Simulation summary

MS0 gives orthorhombic Mg2HfZr3In2 intermetallic [Fmmm] a calculated band gap of 0.00 eV.

HSE06 hybrid DFT predicts that triclinic GaTaOCl4 [P1] has a calculated band gap of 2.72 eV.

HSE06 hybrid DFT predicts that the (11-20) surface plane of hexagonal Mo2CSi [P-6m2] (4.4 Å film) has a calculated band gap of 0.00 eV.

HSE06 hybrid DFT predicts that the (010) surface plane of monoclinic lead tin telluride Pb5SnTe6 [C2/m] (13.6 Å film) has a calculated band gap of 1.11 eV.

HSE06 hybrid DFT predicts that a (010) film of Hf5TaC6 (about 15 Å thick ({110} on the underlying cubic axes)) has a calculated band gap of 0.00 eV.

rev-vdW-DF2 gives an isolated sheet of monoclinic hafnium molybdenum tin selenide HfMoSn3Se10 [Cm] (2 layers) a calculated band gap of 0.00 eV.

HSE06+D3 gives an isolated sheet of monoclinic hafnium zirconium titanium sulfide HfZrTiS6 [Cm] (1 layer) a calculated band gap of 1.49 eV.

BEEF-vdW gives the (110) surface plane of tetragonal CaMgLa2 intermetallic [P4mm] (5.2 Å film) a calculated band gap of 0.00 eV.

WC gives the (0001) surface plane of trigonal Pt2Au intermetallic [P-3m1] (13.9 Å film) a calculated band gap of 0.00 eV.

HISS predicts that the (101) surface of MoCuAl4 [P4/mmm] (6.7 Å film) has a calculated band gap of 0.00 eV.

SG4 gives the (001) surface plane of monoclinic Sr5Zn2 intermetallic [C2/c] (8.1 Å film) a calculated band gap of 0.00 eV.

r²SCANh predicts that triclinic ordered HgTe0.5S0.5 [P1] has a calculated band gap of 1.29 eV.

GW (G₀W₀@r²SCAN) predicts that an isolated sheet of triclinic Re2SSe2Te [P-1] (1 layer) has a calculated band gap of 2.14 eV.

HSE03 gives the (10-11) surface plane of rhombohedral MoPd4 intermetallic [R-3m] (4.7 Å film) a calculated band gap of 0.00 eV.

r²SCAN+D3(BJ) gives the (010) surface of In2GaP2Sb [Imm2] (18.8 Å film) a calculated band gap of 1.00 eV.

DFT (PBEsol) predicts that trigonal GaInAsSb [P3m1] has a calculated band gap of 0.00 eV.

rVV10 predicts that monoclinic lithium scandium iodide LiScI4 [C2/m] has a calculated band gap of 1.38 eV.

BEEF-vdW gives the (010) surface plane of orthorhombic MgMnZn6 intermetallic [Amm2] (4.1 Å film) a calculated band gap of 0.00 eV.

rev-vdW-DF2 predicts that cubic MoZn3 intermetallic [Pm-3m] has a calculated band gap of 0.00 eV.

DFT (PBEsol) gives orthorhombic LaNiAu2 intermetallic [Cmcm] a calculated band gap of 0.00 eV.

DD-PBE0 gives monoclinic Sr3SeTeS [C2/m] a calculated band gap of 3.01 eV.

PBEsol+DMFT predicts that the (0001) surface plane of rhombohedral Sc4Ir2Rh intermetallic [R-3m] (14.6 Å film) has a calculated band gap of 0.00 eV.

HSE06 hybrid DFT gives the (010) surface of Sr2ZnGa2 [C2/m] (4.7 Å film) a calculated band gap of 0.00 eV.

HSEsol gives the (010) surface plane of monoclinic HgCd3S3Se [Cm] (8.4 Å film) a calculated band gap of 2.30 eV.